Calculated properties

atomic Co adsorbed on Al/Co-terminated CoAl(110) precovered with 4.4 AlCl per nm², 0.91 nm² of surface per periodic cell / optB88-vdW//rev-vdW-DF2 (remark: the same calculation in rev-vdW-DF2 missed its lab check on clean surfaces; the program warned about an electronic state) / change in E$_{ads}$ with respect to the pristine surface (positive = less strongly bound): -0.42 eV
the aqueous cleavage of the Si-O bond of Si(OH)3-OHf(OH)3 (a cluster model of a silicate of Hf) by H3PO4, 3 further explicit waters, etchant at 1 mol/L, associative path / ωB97M-V/SMD//B3LYP-D4 (remark: this method missed its lab check; the metal has fewer neighbors than in many solids, so may react far more easily than its film; the metal may hold too few waters; forms with a further bridge, which can be much lower, were left out) / gas-phase electronic contribution to ΔG‡ at 25 °C: 84.7 kJ mol⁻¹ / continuum solvation contribution to the Gibbs energy of activation at 25 °C: -14.9 kJ mol⁻¹ / zero-point component ΔE$_{ZPE}$ of the Gibbs activation energy at 25 °C: -0.1 kJ mol⁻¹ / thermal enthalpy part of the Gibbs energy barrier at 25 °C: -2.1 kJ mol⁻¹ / −TΔS‡ at 25 °C: 6.3 kJ mol⁻¹
clean Si(001)-2×1, band of the symmetric N-H stretch of NH2 bonded to Ge (one mode per cell) at the reacting site after the step NH3(g) → NH2* + H* (at neighbouring atoms of two dimers in one row (bare Ge and bare Ge)), 2.4 nm² cell / DFT (PBEsol) (remark: not checked against measurements; the product may have lower forms) / IR intensity per cell with the field normal to the surface: 2.7 km/mol
second intermediate in the aqueous cleavage of the Si-H bond of Si-H at a corner of a ten-atom cage cut from silicon and capped with H, as on a (111) face (a cluster model of silicon) by OH⁻ with N(CH3)4⁺, 3 further explicit waters, etchant at 1 mol/L, its parts already together, associative path; at this point: with the bond broken and a new group on the center / B3LYP-D4/C-PCM / length of the Si–H bond to the leaving group: 3.389 Å / Si–O bond distance (new bond): 1.662 Å / angle between the newly formed bond and the leaving-group bond: 38 °
wurtzite gallium nitride (P6$_3$mc, #186), defect pair of hydrogen at an interstitial site and a tin substitutional on gallium, total magnetic moment 1 μB for q = +1 and 0 μB for q = 0, metastable configuration at q = +1 / DFT (r2SCAN) (remark: one charge is never the lowest (negative U); this method missed its lab check) / (0/+1) charge transition level above the VBM: 0.62 eV / (0/+1) charge transition level below the CBM: 1.74 eV
La$_2$Si$_2$O$_7$ in the amorphous state, reaction Si-O + HCl → Si-Cl + H-O of one molecule with one Si-O bond, d(Si–O) = 1.69 Å, chosen as typical, attacked SiO_4 site, leaving O coordinated by 2 Si and 1 La (90°, 135° to the bond), molecule beside the bond, unreacted / r²SCAN+rVV10 (remark: a learned potential made the glass; other bonds change too) / partial charge of the attacked silicon from Bader analysis: 3.21 e / net Bader charge on the departing O: -1.62 e / Bader charge on the Cl atom of the molecule: -0.45 e / QTAIM charge of the transferred H atom: 0.42 e
the aqueous cleavage of the Ge-Ge bond of GeH2(GeH3)-GeH3 (a cluster model of germanium) by OH⁻, 1 further explicit water, etchant at 1 mol/L, direct path with no adduct / ωB97M-V/SMD//B3LYP-D4 (remark: this method missed its lab check; with so few waters the separated reactants lie too high, so the etchant seems too reactive) / electronic energy of the reactant complex relative to the isolated reactants: -15.0 kJ mol⁻¹ / electronic energy of the intermediate (bond cleaved, new group on the center) relative to the separated reactants: 11.0 kJ mol⁻¹ / relative electronic energy of TS2 (H transfer, separated reactants as zero): 57.9 kJ mol⁻¹ / electronic energy of the product complex relative to the isolated reactants: -1.1 kJ mol⁻¹
iridium oxide (P4$_2$/mnm, #136), helium trapped by the iridium vacancy, He coordinated by 6 O / r²SCAN+rVV10 on rescaled r²SCAN geometries (remark: not checked against measurements) / E$_b$ of interstitial He to the vacancy (no ZPE, E$_b$ > 0 for attraction): 1.00 eV / E$_b$(He–vacancy) for interstitial He (positive = bound, incl. r²SCAN ZPE): 1.01 eV
HZO (Pc, #7), defect pair of a lanthanum substitutional on zirconium and a carbon substitutional on oxygen, ordered alloy, lowest-energy configuration for each charge state / hybrid DFT (HSE06) (remark: not checked against measurements) / relaxation volume in charge state -1 with the Fermi level at the valence band maximum: 16.3 Å³ / ΔV$_{rel}$ (q = -1, E$_F$ = E$_C$): 14.6 Å³ / ∂E^f/∂ε$_{biax}$, (001) plane, tensile ε > 0, q = -1, E$_F$ = VBM: -200 meV/% / rate of change of formation energy with axial tensile strain, stress applied along [100] only, charge -1, electron chemical potential at the valence band maximum: -89 meV/%
α-GeTe (R3m), O on Te's site / hybrid DFT (HSE06) (remark: this method missed its lab check) / q$_{max}$ (stable charge states): 0.00 e
ligand dissociation step (cyclo[C(CH$_2$CH$_2$)CHCHCHCH])Ir(CHD)(ad) → cyclo[C(CH$_2$CH$_2$)CHCHCHCH](ad) + Ir(CHD)(ad) on the (100) facet of Ir, chd: 1,3-cyclohexadiene / harmonic transition-state theory on RPBE//rev-vdW-DF2 (remark: an adsorbate's ring lies on the surface, and has nearly left its metal) / decadic logarithm of the forward rate coefficient in s⁻¹ at 200 °C: 4.3 / decadic logarithm of the forward rate coefficient in s⁻¹ at 300 °C: 5.8 / decadic logarithm of the forward rate coefficient in s⁻¹ at 400 °C: 6.9
the reaction cyclo[C(CH2CH2)CHCHCHCH]* → cyclo[C(CHCH2)CHCHCHCH]* + H* on Al/Ru-terminated RuAl(110) / optB88-vdW//rev-vdW-DF2 (remark: not checked against measurements) / ΔE of reaction with adsorbates at infinite separation: -0.59 eV
N replacing O near the interface of an amorphous Al$_2$O$_3$ layer on amorphous InGaZnO$_4$, z = 0.4 Å into a-Al$_2$O$_3$ (z = 0 at interface 2), bonding neighbors: 2 Al, 2 In / hybrid DFT (HSE06) (remark: one site in one model) / net spin moment of the cell at charge +5: 0.00 Bohr magnetons / d$_{min}$ of the N atom (bond to O, q = +5): 1.193 Å / intrinsic atomic orbital (IAO) partial charge of N in charge state +5: 0.37 e
ferroelectric lithium niobate (R3c, #161), rhodium substitutional on niobium, atoms exchanged with reservoirs of the pure elements / hybrid DFT (HSE06) (remark: a lower state may be missing; a hybrid suits this metal reservoir poorly; not checked against measurements) / energy of formation for net charge -3 with the electron chemical potential at the VBM: 17.87 eV
θ-aluminum oxide, defect pair of a silicon substitutional on aluminum and a hafnium substitutional on aluminum, charge -1, spin 1/2, on the Al site with 4 O at a mean 1.77 Å and the Al site with 6 O at a mean 1.93 Å, about Cs symmetry, nucleus: O with 4 Al at 1.81 to 1.99 Å, 4.21 Å from the atom with the most spin, mean of 2 alike / hybrid DFT (HSE06) / ¹⁷O A-tensor eigenvalue of smallest magnitude: -18.4 MHz / oxygen-17 hyperfine interaction tensor eigenvalue with the middle absolute value: -18.5 MHz / ¹⁷O HFC principal value A$_{ii}$ (greatest in magnitude): -24.1 MHz / core spin-polarisation contribution to A$_{iso}$(¹⁷O): 0.98 MHz
Zn-doped rutile TiO$_2$ (1 Zn on Ti sites and 1 on interstitial sites per 16 f.u.), energetically most favorable arrangement found, stress-free monoclinic cell (Cm) / HSE06 on r²SCAN+rVV10 geometries (remark: not checked against measurements; the rutile cell can't hold a distortion that may lower it) / calculated energy gap: 3.4 eV
amorphous ternary oxide containing gallium and zinc in a mole ratio of 1 to 1, O atom (bonded to 4 Zn at 1.94 to 2.06 Å), pristine, quenched model 8 / r²SCAN with semicore states (remark: such values missed their lab check; a learned potential made the glass) / electric quadrupole coupling constant C_Q of the O-17 nucleus: 2.14 MHz
4H-silicon carbide, boron substitutional on carbon, 4H host, defect with charge +1 and trigonal C3v symmetry / PBEsol at r²SCAN's lattice (remark: may depend on the cell's size and k-points) / interatomic distance d_B–Si from the defect B, averaged over 4 adjacent Si atoms: 1.957 Å
NiSi(010) (clean surface, Pnma indexing, b = shortest axis), surface Si atom (bonded to 4 Ni and Si, and to C and B of the adsorbate; level with the adsorbate-free surface's top heavy atom) beside intact adsorbed BMe3, adsorbate coverage of 0.89 per nm² / r²SCAN+rVV10 (remark: the thin slab distorts; the surface is metastable, as it has a lower form) / shortest Si–Ni bond: 2.27 Å / longest Si–Ni bond length: 2.37 Å / interatomic distance between bonded Si atoms: 2.45 Å / substrate–adsorbate bond distance d(Si–C): 2.16 Å / substrate–adsorbate bond distance d(Si–B): 2.17 Å
unpassivated (0001) face of hexagonal La$_2$O$_3$, ordered monolayer of the alcohol C10H5F17O (R-OH → RO* + H*, R = 1H,1H,2H,2H-perfluorodecyl, H* on a surface anion), packing density 2.49 molecules/nm², 1 per supercell / r²SCAN+rVV10 on rev-vdW-DF2 geometries (remark: not checked against measurements; includes a rearrangement of the surface) / monolayer formation energy per molecule from the uncoated substrate and the vapor (negative values favorable): -1.97 eV
the product complex of the gas-phase ligand exchange SnCl2 + AlI3 → SnClI + AlClI2, singlet / r²SCAN-D4//ωB97X-D3(BJ) (remark: not checked against measurements) / 298 K enthalpy referenced to the isolated reactants: -148.1 kJ mol⁻¹
H replacing one Rh atom at a depth of 0.8 Å in Si-terminated RhSi(011) (MnP structure), axes b < a < c, H sits at the side of the vacancy, whose formation is included / r²SCAN+rVV10 on rescaled rev-vdW-DF2 geometries (remark: the same calculation in rev-vdW-DF2 missed its lab check on pure metals; metastable, as the impurity lies lower away from the site) / ΔE$_{sub}$ for H replacing Rh, gas-phase ½ H$_2$ and solid Rh references: 2.32 eV / E$_{seg}$ (vs. equivalent site 3.3 Å deep, negative when this site is preferred): -0.61 eV
niobium arsenide (I4$_1$md, #109), freestanding 4.12 nm (001) film, 28-atomic-layer slab, asymmetrically terminated with niobium on top, at 300 K, conduction along the high-conductance in-plane <100> axis / RPBE on rescaled r²SCAN geometries (remark: not checked against measurements) / ballistic conductance normalised to width: 8.51 G₀/nm / G$_{ballistic}$/A: 0.159 ×10¹⁵ S/m² / conductance per unit cross section relative to bulk in the ballistic limit: 2.96 / bulk-normalized conductivity (CRTA, same τ as bulk): 2.34 / relative contribution of the majority spin channel to the total ballistic conductance: 48 %
gas-phase protolysis Ni(acac)2 + (CH3)3CNH2 → Ni((CH3)3CNH)(acac) + Hacac, Hacac: acetylacetone (enol), acac: acetylacetonate / ωB97M-V//ωB97X-D3(BJ) (remark: this method missed its lab check on transition metals' reaction enthalpies; a ground state's spin is unsure) / heat of reaction ΔH at 298 K: 119.2 kJ mol⁻¹ / Gibbs free energy of the products relative to the reactants at 100 °C and 1 bar: 115.6 kJ mol⁻¹ / Gibbs free energy of the products relative to the reactants at 200 °C and 1 bar: 115.0 kJ mol⁻¹ / Gibbs free energy of the products relative to the reactants at 300 °C and 1 bar: 114.5 kJ mol⁻¹ / Gibbs free energy of the products relative to the reactants at 400 °C and 1 bar: 114.1 kJ mol⁻¹